Simulation summary

r2SCAN predicts that Ni3Mn3Ga2 (space group Pmmm) (on the lattice of Ni3Zn3Ga2) has a bulk modulus of 157 GPa.